First-principles data

| Formula | Space group | Case | Method | Remark | Result |
|---|---|---|---|---|---|
| substrate-free Hf0.5Zr0.5O2 film with a thickness of 8 cation layers, cut parallel to the (011) plane of the polar Pca21 crystal | - | c-axis polarization, plane-by-plane Hf/Zr alternation, 1 extra F⁻ on the + surface and as many extra H⁺ on the − surface per 37 Å² cell | r2SCAN on r2SCAN+rVV10 geometries | not checked against measurements | surface energy per unit area (mean of both faces, relative to the crystal and free HF at 0 K) 1.0 J m⁻²; energy with respect to the bulk monoclinic (P21/c) phase and isolated HF at 0 K 359.7 meV per cation; total energy of the corresponding bulk phase relative to the bulk m-phase (P21/c) 54.6 meV per cation |
| N on O's site in amorphous In-Ga oxide (In:Ga = 2:1) | - | at an O site originally bonded to Ga at 1.85 Å, In at 2.17 Å, In at 2.18 Å, Ga at 2.23 Å | HSE06 hybrid DFT | a learned potential made the glass; not checked against measurements, and a related check on crystals missed; one site in one model | O vacancy filling energy relative to ½N2 (q = 0 empty, q = -1 filled, E_F at the CBM, negative if exothermic) 0.23 eV; O vacancy filling energy relative to ½N2 (q = +2 empty, q = -1 filled, E_F at the CBM, negative if exothermic) 0.91 eV |
| cyclo[CCCHCHCH] adsorbed on Si-terminated C49-TiSi2(021) (axes a < c < b) | - | - | rev-vdW-DF2 | - | total net Bader charge summed over the adsorbate atoms -2.21 e; adsorption-induced work function change at a coverage of one adsorbate per 1.36 nm² -0.46 eV; upper end of the adsorbate's harmonic vibrational spectrum 3126 1/cm |
| PO* → O* + P* on Al/Ni-terminated NiAl(110) | - | - | harmonic transition-state theory on RPBE//rev-vdW-DF2 | - | log10 k_f(200 °C) in s⁻¹ 9.7; log10 k_f(300 °C) in s⁻¹ 10.3; log10 k_f(400 °C) in s⁻¹ 10.6; log10 of the reverse rate constant in s⁻¹ at 300 °C, per site at unit coverages 4.4 |
| Ge (Fd-3m) with Si on 0.463% of the Ge sites (2.0×10²⁰ cm⁻³) | - | periodic array of neutral dopants, at the undoped r2SCAN lattice, no spin-orbit coupling, conduction band edge taken at L | LAK on r2SCAN geometries | not checked against measurements | energy of the zone-centre electron valley measured from the conduction-band edge, without doping 0.032 eV; doping-induced shift of the Γ valley relative to the conduction band edge 0.005 eV; energy above the CBM of the electron valley 0.81 of the way from the zone center to X, without doping 0.301 eV; dopant-induced change in the offset from the band edge of the conduction valley at 0.81 of the Γ–X line -0.004 eV |
| w-AlN(0001) capacitor (Ta(110) electrodes, shorted, V = 0) | - | 8 cation layers thick, bcc Ta strained to match the film, abrupt interfaces, single domain | PBEsol on r2SCAN+rVV10 geometries | not checked against measurements | out-of-plane electric field in the film (negative when opposite to the polarization) 3.1 MV/cm |
| reaction 6 MoOCl3(g) → Mo(s) + 4 MoOCl4(g) + MoO2Cl2(g) | - | - | ωB97M(2) with measured sublimation enthalpies | the same calculation in ωB97M-V missed its lab check | reaction enthalpy ΔH at T = 298 K 0.04 eV |
| clean monoclinic HfO2(001) | - | ordered monolayer of the phosphonic acid C11H25O3P (R-PO(OH)2 → RPO3H* + H*, R = undecyl, H* on a surface anion), grafting density 3.79 molecules/nm², 1 per simulation cell | rev-vdW-DF2 | this kind of calculation missed its lab check; such changes were mostly too negative; includes a rearrangement of the surface | ΔWF upon coating (vacuum-level offset, band bending not included) -1.50 eV |
| adsorbate-free Si(001)-(2 × 1) | - | reaction NH3(g) → NH2* + H* (dissociative adsorption) at facing atoms of two dimer rows (bare Si and bare Si), slab area 2.36 nm² per cell | HSE06-D3(BJ)//r2SCAN+rVV10 | r2SCAN+rVV10 missed its lab check on barriers; its electronic state is in doubt; the path was followed in a higher electronic state | E_act (adsorbed reactants → TS) 1.42 eV; E_TS relative to the separated reactants -0.25 eV; reverse barrier 1.82 eV |
| cubic SrTiO3 | Pm-3m | H on O's site | DD-RSH-CAM | this method missed its lab check on levels | ZPL position for hole capture by a center of charge 0 3.94 eV; relaxation energy for hole capture in charge state 0 0.70 eV; mean phonon energy ħω for hole capture at q = 0 97 meV; lower limit of the Huang-Rhys parameter for hole capture at q = 0 7.2; classical NMP hole-capture barrier (initial charge state 0) 3.76 eV; PL band maximum ħω_max for radiative capture of a VBM hole in charge state 0 3.24 eV |
| BN | F-43m | S on N's site at the coherent twin boundary on (111), ortho-twin, in the +1 charge state | PBEsol on r2SCAN geometries | not checked against measurements | dopant segregation energy at the site closest to the fault plane, taken from the side of the polar fault with the lower dopant energy, negative values meaning segregation is favored -0.104 eV |
| reaction Mo((CH3)3CN)(N(CH3)2)* → Mo((CH3)3CN)* + N(CH3)2* on Mo/N-terminated β-Mo2N(001) | - | - | rev-vdW-DF2 | this method missed its lab check; the program warned about an electronic state | reaction barrier measured from the adsorbed reactant 1.32 eV |
| isolated neutral O–Ir atom pair | - | lowest electronic state identified | scalar-relativistic r2SCAN | - | E_HOMO at R = 0.2 Å -5.05 eV; E_HOMO at R = 0.25 Å -5.05 eV; E_HOMO at R = 0.3 Å -4.61 eV; E_HOMO at R = 0.35 Å -4.81 eV; E_HOMO at R = 0.4 Å -4.98 eV; E_HOMO at R = 0.45 Å -5.09 eV |
| polar orthorhombic (Pca21) HfO2 with Fe on 6.25% of the cation sites and compensating vacancies on 1.56% of the O sites | - | stress-free, one quasi-random Hf30Fe2O63 cell | r2SCAN+rVV10 | not checked against measurements | lattice parameter a 5.221 Å; lattice parameter b 5.010 Å; c-axis lattice parameter 5.048 Å |
| gaseous GeCl3(OiPr) | - | name: trichloro(isopropoxy)germane | ωB97M-V//ωB97X-D3(BJ) | - | energy change on structural relaxation of the anion after vertical electron attachment -1.50 eV |
| an isolated pair of neutral Ga and Te atoms | - | lowest electronic state found | scalar-relativistic r2SCAN | the basis may hold a barely bound electron too tightly | E_HOMO at R = 0.4 Å -0.70 eV |
| sapphire (Al2O3) | - | C at an interstitial site, charge +3, spin 1/2, about C1 symmetry, nucleus: Al with 6 O at 1.83 to 2.05 Å, 2.36 Å from the atom with the most spin | PBEsol on HSE06 geometries | a lower, rearranged state exists; the isotropic part lacks core polarization | a_iso(²⁷Al) -5.07 MHz; ²⁷Al anisotropic hyperfine constant b (A∥ = a + 2b) 1.13 MHz |
| gaseous PtBr | - | - | PBE0-D3(BJ) | spin-orbit coupling is treated only roughly | R(Pt-Br), central atom-ligand 2.266 Å; IAO net atomic charge on the central platinum atom 0.21 e; net atomic charge of the central platinum atom by Bader partitioning 0.19 e |
| dissociation of adsorbed RhCl(PF3) to adsorbed RhCl and PF3 on the Rh(111) surface with CO preadsorbed at a coverage of 4.0 nm⁻² | - | cell cross-section 1.01 nm^2 | optB88-vdW//rev-vdW-DF2 | the same calculation in rev-vdW-DF2 missed its lab check on clean surfaces' barriers | reaction barrier measured from the adsorbed reactant 0.55 eV; reverse reaction barrier with respect to separately adsorbed products 0.59 eV; difference in gas-referenced transition-state energy between the covered and clean surfaces (covered − clean) 0.19 eV |
| gaseous TiCl2Br2⁻ | - | doublet, anion of: dibromodichlorotitanium | ωB97X-D3(BJ) | - | Ti–Cl interatomic distance (central atom to ligand) 2.268 Å; Ti–Br interatomic distance (central atom to ligand) 2.432 Å; ∠Br–Ti–Br 110 degrees; minimum Br-Ti-Cl angle 106 degrees; largest Br–Ti–Cl bond angle 110 degrees; ∠Cl–Ti–Cl 114 degrees |
| [MoOF2(OH)3]2− in water | - | octahedral, spin multiplicity 2 | ωB97M-V/SMD//B3LYP-D4 with no outer waters | - | Mo partial atomic charge (IAO) 1.84 e; average intrinsic atomic orbital (IAO) charge per F ligand -0.72 e; IAO atomic charge of the oxido ligand -0.68 e; average OH ligand charge (IAO) -0.58 e; most positive H atomic charge (IAO) 0.378 e; Mo spin population 0.95 |
| gas-phase dissociation Sb(vinyl) → Sb + C2H3 | - | - | ωB97M-V//ωB97X-D3(BJ) | not checked against measurements | ΔE_diss(0 K) 2.51 eV |
| GaN(0001), with H on three in four of the top Ga atoms | - | surface N atom (bonded to 4 Ga; 0.8 Å below the surface's top heavy atom; N-Ga 1.88 to 1.99 Å; one of 9 alike) | r2SCAN ΔSCF on r2SCAN+rVV10 geometries | its lab check passed, but had no case like this; the slab has an unscreened polarization field; the slab's own field lowers the top's lines by roughly 0.2 eV against the substrate's | binding energy offset of the nitrogen 1s photoemission peak from the substrate's own peak -0.03 eV; initial-state contribution to the N 1s core-level shift relative to the substrate peak -0.07 eV |
| the gas-phase ion-pair formation e⁻ + NiOF → NiF⁺ + O⁻ + e⁻ | - | - | PBE0-D3(BJ)//ωB97X-D3(BJ) | not checked against measurements | thermochemical onset at 0 K 11.71 eV |